Simulation summary

Formula & Space group & System & Theory & Result & measured \\
\hline
KInTe₂ & I4/mcm, #140 & - & r²SCAN+rVV10 & density ρ 5.01 g/cm^3; E_hull (compound itself excluded from the hull) -95 meV per atom; cohesive energy 3.03 eV per atom & - \\
Pb₈BiNb₅Se₁₉ & Amm2, #38 & spin-unpolarized & r²SCAN+rVV10 & density ρ 7.60 g/cm^3; cohesive energy 4.20 eV per atom; density of states at the Fermi level 0.412 per eV per atom & - \\
Mg3B4 & Immm & - & r²SCAN & density ρ 2.50 g/cm^3; E_hull (compound itself excluded from the hull) 97 meV per atom; cohesive energy 4.33 eV per atom; density of states at the Fermi level 0.16 per eV per atom & - \\
NaSi6N4 & P1 & - & r²SCAN & density ρ 2.78 g/cm^3; E_hull (compound itself excluded from the hull) 72 meV per atom; cohesive energy 5.18 eV per atom & - \\
RbBaPbF₅ & Cc, #9 & - & r²SCAN+U & density ρ 5.01 g/cm^3; E_hull (compound itself excluded from the hull) 69 meV per atom & - \\
RbNaInAlF₆ & F4̄3m, #216 & - & r²SCAN+rVV10 & density ρ 4.34 g/cm^3; cohesive energy 4.57 eV per atom & - \\
Cs₇Rb & Fm3̄m, #225 & - & r²SCAN & density ρ 1.76 g/cm^3; E_hull (compound itself excluded from the hull) 12 meV per atom; cohesive energy 0.69 eV per atom; density of states at the Fermi level 1.25 per eV per atom & - \\
KZnN & I4/mmm, #139 & - & r²SCAN+rVV10 & density ρ 2.99 g/cm^3; E_hull (compound itself excluded from the hull) 66 meV per atom; cohesive energy 2.57 eV per atom & - \\
Cs₂Au₂TiTe₄ & P4₂/mcm, #132 & - & r²SCAN+rVV10 & density ρ 6.61 g/cm^3; E_hull (compound itself excluded from the hull) -24 meV per atom; cohesive energy 3.51 eV per atom & - \\
Ti₆Ta₃Au₄C₆ & R3̄m, #166 & - & r²SCAN & density ρ 11.16 g/cm^3; E_hull (compound itself excluded from the hull) 7 meV per atom; cohesive energy 6.64 eV per atom; density of states at the Fermi level 0.43 per eV per atom & - \\
HgSb₂O₆ & P3̄1m, #162 & - & r²SCAN & density ρ 7.50 g/cm^3; E_hull (compound itself excluded from the hull) -11 meV per atom; cohesive energy 3.79 eV per atom & - \\
InTa8W6Si14N35 & P-6 & - & PBEsol & density ρ 7.61 g/cm^3; E_hull (compound itself excluded from the hull) 34 meV per atom; density of states at the Fermi level 0.02 per eV per atom & - \\
rock-salt scandium monocarbide & - & - & r²SCAN & density ρ 3.69 g/cm^3; E_hull (compound itself excluded from the hull) 345 meV per atom; cohesive energy 6.07 eV per atom; density of states at the Fermi level 0.68 per eV per atom & density 3.59 g/cm³ \\
SrZr₃N₄ & R3̄m, #166 & - & r²SCAN & density ρ 6.55 g/cm^3; E_hull (compound itself excluded from the hull) 8 meV per atom; cohesive energy 6.51 eV per atom; density of states at the Fermi level 0.21 per eV per atom & - \\
Hf₁₈Ge₁₀O & Fmm2, #42 & spin-unpolarized & r²SCAN & density ρ 12.11 g/cm^3; cohesive energy 6.22 eV per atom; density of states at the Fermi level 0.581 per eV per atom & - \\
BiCd₂Te₄ & R3̄m, #166 & - & r²SCAN+rVV10 & density ρ 6.29 g/cm^3; E_hull (compound itself excluded from the hull) 156 meV per atom; cohesive energy 2.39 eV per atom; density of states at the Fermi level 0.72 per eV per atom & - \\